Q: What does r²SCAN give for Zr3Ti3W4Te3Se13S4 in P3?
A: The net spin moment is 0.0 μB per atom.

Task: estimate the r²SCAN+rVV10 result for TlAl3(BO3)4 in R32.
Answer: net spin moment 0.0 μB per atom

Task: estimate the r²SCAN+rVV10 result for NbNiSe2 in Pmna.
Answer: net spin moment 0.0 μB per atom

Q: What does r²SCAN give for Rb2Os2O9 in P-1?
A: The net spin moment is 0.0 μB per atom.

Task: estimate the HSE result for Mg4InSbTe4 in C2221.
Answer: net spin moment 0.0 μB per atom

Q: What does r²SCAN+rVV10 give for CsY3Bi2Se2 in R-3m?
A: The net spin moment is 0.0 μB per atom.

Experiment gives NiMnO3 (R-3) a saturation moment per atom of 0.152 μB (0 K).
Q: What does r²SCAN+U give for NiMnO3 in R3c?
A: The net spin moment is 0.2 μB per atom.

Q: What does r²SCAN give for TlLaMo2O8 in I-4?
A: The net spin moment is 0.0 μB per atom.

Q: What does r²SCAN+rVV10 give for Cs2Bi2Ta2WO12 in C2/m?
A: The net spin moment is 0.0 μB per atom.

Task: estimate the r²SCAN result for Hf3NiPt2 in Cmcm.
Answer: net spin moment 0.0 μB per atom

Task: estimate the r²SCAN result for Bi13O20 in P23.
Answer: net spin moment 0.0 μB per atom

Q: What does r²SCAN give for Fe3PtB in Pm-3m?
A: The net spin moment is 1.7 μB per atom.

Q: What does r²SCAN give for BaSrSF2 in Amm2?
A: The net spin moment is 0.0 μB per atom.

Task: estimate the HSE result for CuMg15Ni16O32 in I4/mmm (remark: the magnetic order is undecided).
Answer: net spin moment 0.0 μB per atom

Q: What does HSE give for Ga23Si2As12P11 in Cm?
A: The net spin moment is 0.0 μB per atom.

Q: What does r²SCAN give for TiSnBO3N in P3?
A: The net spin moment is 0.0 μB per atom.